DFT results

Calculations on CuAu-ordered GaAs0.5P0.5 with revPBE yield a K0 of 67 GPa.
With DFT (LDA), we obtain for YLuN2 (yttrium lutetium nitride) (P4/mmm) a K0 of 193 GPa.
Calculations on BaSrSi2N4 (Cmc21) with PET-MAD-S 1.6 (machine-learned potential) yield a K0 of 104 GPa.
With DFT-PBE, we obtain for GeLiN3Si (Cm) a K0 of 139 GPa.
With DFT-PBE, we obtain for ordered Al0.25Ga0.75P (P-43m) a K0 of 79 GPa.
Calculations on AgCuAl2 intermetallic (P-6m2) with DFT-PBEsol yield a K0 of 115 GPa.
Calculations on NbMoO4 (niobium molybdenum oxide) (P2_1/c) with PET-OMat-S (machine-learned potential) yield a K0 of 216 GPa.
Calculations on TaSi (Fm-3m) with DFT-r2SCAN yield a K0 of 170 GPa.
Calculations on ordered In0.75Ga0.25Sb0.25P0.75 (R3m) with PBEsol+D3(BJ)-ATM yield a K0 of 67 GPa.
Calculations on AgCu2Sn intermetallic (Ama2) with PET-OMat-S (machine-learned potential) yield a K0 of 91 GPa.
Calculations on Fe3CoB4 (Pm) with PET-OMat-S (machine-learned potential) yield a K0 of 263 GPa.
With MACE-MPA-0 (machine-learned potential), we obtain for SnTiO4 (tin titanium oxide) (Pmmm) a K0 of 188 GPa.
Calculations on ordered Zr0.5Ti0.5VCo2Si2 (Pm) with MACE-MPA-0 (machine-learned potential) yield a K0 of 190 GPa.
With PET-OMat-S (machine-learned potential), we obtain for TaNbC (tantalum niobium carbide) (P3m1) a K0 of 220 GPa.
Calculations on Ca6CoNiTi2O12 (R32) with rigid-ion Morse (force field) yield a K0 of 115 GPa.
With MACE-MPA-0 (machine-learned potential), we obtain for AlZrNi2In intermetallic (Cmmm) a K0 of 109 GPa.